Q: What does rVV10 give for rhombohedral Hg1 Pb1 Se2 (space group R3m) (remark: without LO-TO splitting)?
A: The highest optical phonon frequency at Γ is 156 cm^-1.

Q: What does HSE give for hexagonal Lu1 Mg1 Zn1 (space group P6̄2m) (remark: without LO-TO splitting)?
A: The highest optical phonon frequency at Γ is 252 cm^-1.

Task: estimate the GGA-PBEsol result for Zr2NiAl8 (space group P4/mmm).
Answer: computed energy gap 0.0 eV

Q: What does HSE give for tetragonal Co1 Ni1 Si2 Zr1 (space group I4̄m2)?
A: The density of states within about 0.2 eV of the Fermi energy is 0.242 states/eV per atom, the spin polarisation in the vicinity of the Fermi level is 16.74 %, the shear modulus (VRH average) is 103.7 GPa, the aggregate Young's modulus Y (VRH) is 259.2 GPa, the C11 is 290.7 GPa and the C12 is 97.53 GPa.

Task: estimate the SCAN+rVV10 result for monoclinic Cu2 Mg1 S1 Se3 Si1 (space group Cm).
Answer: volume 21 Å3/atom

Task: estimate the r²SCAN result for orthorhombic Ir1 Mo1 Pd2 (space group Cmcm).
Answer: density of states within about 0.4 eV of the Fermi energy 0.779 states/eV per atom, ω_max(Γ) of the simulation cell 230.3 cm^-1 and excess enthalpy over a mechanical mixture of P63/mmc MoIr₃ and P63/mmc MoPd₃ 46.24 meV per atom

Q: What does HSE give for SrAlZn2Si2 (space group P-3m1)?
A: The lowest ω_opt(Γ) (< 0 if imaginary) is 91.28 cm^-1.

Task: estimate the HSE result for orthorhombic In1 K3 P2 (space group Ibam).
Answer: computed minimum vertical band gap 1.564 eV

Task: estimate the DFT-LDA result for rhombohedral Cr2 Ta3 (space group R3̄m).
Answer: volume 15 Å3/atom

Q: What does MS2 give for cubic Mg4 S3 Te1 (space group P4̄3m) (remark: doubtful: it includes the strain energy of another functional's geometry)?
A: The excess enthalpy over a mechanical mixture of F4̄3m MgTe and F4̄3m MgS is 48.16 meV per atom.

Q: What does r²SCAN give for GaAl4P5 (space group I-4) (+1% biaxial strain in the (110) plane) (remark: without LO-TO splitting)?
A: The highest optical phonon frequency at Γ is 436 cm^-1.

Q: What does DD-r2SCANH give for hexagonal H1 S1 Y1 (space group P6̄m2) (+0.8% equibiaxial strain in (112̄0))?
A: The computed minimum vertical band gap is 3.304 eV.

Q: What does DFT-LDA give for orthorhombic Ba1 Cu2 Ge1 Se4 (space group I222) ((001) plane strained biaxially by +1.5%, remaining dimensions unchanged)?
A: The strain energy per atom is 3.178 meV per atom and the average of the two in-plane principal stresses (tension taken as positive) is 1.425 GPa.

Task: estimate the r²SCAN result for tetragonal Cl4 Cu1 In1 (space group I4̄).
Answer: length of lattice vector c 10.84 Å, crystallographic density D_x 3.285 g/cm³ and mean nearest-neighbor separation 2.325 Å

Q: What does GGA-PBEsol give for orthorhombic Ge1 O4 Ti1 (space group Cmmm) (remark: without LO-TO splitting)?
A: The highest optical phonon frequency at Γ is 799 cm^-1.

Q: What does r²SCAN give for orthorhombic Si7 Sn1 (space group Cmm2)?
A: The bulk modulus B is 80 GPa.